Calculated properties

Crystal  Symmetry  Theory  Remark  Result
ScNbO₄  I4₁/a  r2SCAN+D3(BJ)-ATM  -  hole effective mass (harmonic mean over directions) 1.857 m₀
Li₂Tl₂STe₂Se  C2  HSEsol  -  hole effective mass (harmonic mean over directions) 0.322 m₀; Voigt–Reuss–Hill shear modulus 13.57 GPa; isotropic Young's modulus in the Voigt–Reuss–Hill (VRH) scheme 35.53 GPa; maximum phonon frequency at Γ (simulation cell) 370.4 cm-1; enthalpy of mixing ΔH_mix from the C2 end members Li₂Tl₂STe₃ and Li₂Tl₂SSe₃ 4.898 meV/atom; ν_VRH 0.309
LiSiNO  R3m  PBEsol  doubtful  hole effective mass (harmonic mean over directions) 1.756 m₀
TiCrSi₃C₅  P3m1  HSEsol  doubtful  hole effective mass (harmonic mean over directions) 0.776 m₀
Pb₂HfTiO₆  Cm  SCAN+rVV10  -  hole effective mass (harmonic mean over directions) 1.189 m₀; enthalpy of mixing ΔH_mix from the Ima2 end members PbHfO₃ and PbTiO₃ 2.245 meV/atom
Mg₆S₅Te  Cm  r²SCAN  -  hole effective mass (harmonic mean over directions) 0.561 m₀
Sr₆ZrO₈  Fm3̄m  HSE06  doubtful  hole effective mass (harmonic mean over directions) 1.297 m₀
NaAgZnSnS₄  I4̄  PBEsol  doubtful  hole effective mass (harmonic mean over directions) 0.473 m₀
LiBSnO₄  I4̄  PBEsol  doubtful  hole effective mass (harmonic mean over directions) 2.626 m₀
RbKAlF₅  Pmmm  PBEsol  doubtful  hole effective mass (harmonic mean over directions) 4.514 m₀
SrV₂O₆  C2/m  WC  -  hole effective mass (harmonic mean over directions) 1.551 m₀
chalcopyrite LiInS₂  -  TM  -  hole effective mass (harmonic mean over directions) 0.684 m₀
Ag3Au3H4F2  Cm  TASK  -  hole effective mass (harmonic mean over directions) 0.757 m₀
Rb₂LiZrOF₅  I4mm  optPBE-vdW  doubtful  hole effective mass (harmonic mean over directions) 2.911 m₀
ordered Cd₀.₂Zn₀.₈S  R3m  LDA  -  hole effective mass (harmonic mean over directions) 0.487 m₀
La2S2BrI  Pmm2  rVV10  doubtful: it relaxed to a cell whose proportions differ from the given one's by over 8%  hole effective mass (harmonic mean over directions) 1.156 m₀